Calculated properties

CaPtV2O8 (P-3m1) by r2SCAN+SOC => hole-band spin splitting 0.00 meV, k-linear spin-splitting coefficient of the valence band 0.00 eV Å, conduction-band spin splitting Δ_c 0.00 meV, linear spin-splitting coefficient of the conduction band 0.00 eV Å
Rb3KAu2Bi2 (No. 6) by r2SCAN+SOC => hole-band spin splitting 44 meV, conduction-band spin splitting Δ_c 31 meV, linear spin-splitting coefficient of the conduction band 0.82 eV Å
Ruddlesden–Popper Li2CaTa2O7 (No. 62) by r2SCAN+SOC => hole-band spin splitting 0.00 meV, k-linear spin-splitting coefficient of the valence band 0.00 eV Å, conduction-band spin splitting Δ_c 0.00 meV, linear spin-splitting coefficient of the conduction band 0.00 eV Å
Tl4Mo5O17 (No. 2) by r2SCAN+SOC => hole-band spin splitting 0.00 meV, k-linear spin-splitting coefficient of the valence band 0.00 eV Å, conduction-band spin splitting Δ_c 0.00 meV, linear spin-splitting coefficient of the conduction band 0.00 eV Å
C12H14CdCl4N2 (No. 14) by r2SCAN+SOC => hole-band spin splitting 0.00 meV, k-linear spin-splitting coefficient of the valence band 0.00 eV Å, conduction-band spin splitting Δ_c 0.00 meV, linear spin-splitting coefficient of the conduction band 0.00 eV Å
Ga2Te3 (gallium sesquitelluride) (No. 109) by r2SCAN+SOC => hole-band spin splitting 0.00 meV, conduction-band spin splitting Δ_c 0.00 meV, linear spin-splitting coefficient of the conduction band 0.17 eV Å
Rb4BaU3O12 (No. 229) by r2SCAN+SOC => hole-band spin splitting 0.00 meV, k-linear spin-splitting coefficient of the valence band 0.00 eV Å, conduction-band spin splitting Δ_c 0.00 meV, linear spin-splitting coefficient of the conduction band 0.00 eV Å
FrRbAs3 (No. 69) by r2SCAN+SOC => hole-band spin splitting 0.00 meV, k-linear spin-splitting coefficient of the valence band 0.00 eV Å, conduction-band spin splitting Δ_c 0.00 meV, linear spin-splitting coefficient of the conduction band 0.00 eV Å
C7H5ClN4O (No. 14) by r2SCAN+SOC => hole-band spin splitting 0.00 meV, k-linear spin-splitting coefficient of the valence band 0.00 eV Å, conduction-band spin splitting Δ_c 0.00 meV, linear spin-splitting coefficient of the conduction band 0.00 eV Å
KTP-type RbSc(AsO4)F by r2SCAN+SOC => hole-band spin splitting 1 meV, conduction-band spin splitting Δ_c 0.00 meV
C15H15NO3 (No. 4) by r2SCAN+SOC => hole-band spin splitting 0.00 meV, conduction-band spin splitting Δ_c 0.00 meV
SnP2O7 (stannic pyrophosphate) (No. 14) by r2SCAN+SOC => hole-band spin splitting 0.00 meV, k-linear spin-splitting coefficient of the valence band 0.00 eV Å, conduction-band spin splitting Δ_c 0.00 meV, linear spin-splitting coefficient of the conduction band 0.00 eV Å